(010) In₃GaPAs₃ surface (Cm, #8), 8.4 Å thick film by r2SCAN => ionisation energy 5.26 eV
Hf6RuAl2 (P-62m), neutral Ru-on-Al antisite, 27-atom cell by HSE06 => N(E) within ~0.4 eV of EF 0.725 states/eV per atom
ZrTiN (C2/m, #12), neutral vacancy on the N sublattice, pure-element reservoirs, 36-atom supercell by r2SCAN+SOC (remark: doubtful: it includes the strain energy of another functional's geometry) => formation energy 4.40 eV
(110) MnFe₂Ni₂ surface (P4/mmm, #123), 5.2 Å thick film by MACE-MPA-0 (machine-learned potential) => E_surf 2.35 J/m2
(110) TaNbVW surface (F-43m, #216), 11.2 Å thick film by PET-OMat-S (machine-learned potential) => E_surf 2.36 J/m2
TiMo₃S₂Te₆ (P3m1, #156), As substitutional on Te (site 1 of 6), 1-in-24 replacement by r2SCAN => N(E) within ~0.4 eV of EF 0.259 states/eV per atom
α-vanadium(V) oxide (Pmmn, #59), Ga substitutional on vanadium, 1-in-8 replacement by PBEsol (remark: doubtful: two programs disagree under PBEsol) => substitution energy 5.93 eV
Y₃ScO₆ (R-3, #148), Au substitutional on Sc (site 1 of 2), 1-in-4 replacement by r2SCAN+rVV10 => net spin magnetisation per cell 2 μ_B, largest atomic spin magnetic moment 0.900 μ_B
HfZrPd₄In₂ (P-6m2, #187), neutral Zr self-interstitial, pure-element reservoirs, 32-atom supercell by HSE06 (remark: doubtful: it includes the strain energy of another functional's geometry) => formation energy 0.86 eV
ScHf₂Pt₂ (P4/mbm, #127), neutral vacancy on the Pt sublattice, calculated in a cell of 30 atoms by PBEsol => N(E) within ~0.4 eV of EF 1.036 states/eV per atom
Y₅Bi₄Te (I4/m, #87), neutral vacancy on the Bi sublattice, pure-element reservoirs, 30-atom supercell by HSE06 (remark: doubtful: it includes the strain energy of another functional's geometry) => formation energy 3.48 eV
La₂IrNi₄Sb₃ (P-4m2, #115), neutral vacancy on the La sublattice, pure-element reservoirs, 30-atom supercell by GAM (remark: doubtful: it includes the strain energy of another functional's geometry) => formation energy 3.41 eV
Mg₄Hf₃ZrCu₃AgIn₄ (R3m, #160) by PBEsol => theoretical E_gap 0.00 eV
BeZnSiGeAs₄ (I-4, #82) by PET-MAD-S 1.6 (machine-learned potential) => bulk modulus K 71 GPa
Ba₆IrPtAu₂ (R3, #146), neutral Pt self-interstitial, pure-element reservoirs, 30-atom supercell by r2SCAN => formation energy -1.28 eV
TaW₃S₂Se₆ (Pmm2, #25), neutral vacancy on the Se sublattice (site 1 of 3), calculated in a cell of 24 atoms by LDA => N(E) within ~0.4 eV of EF 0.383 states/eV per atom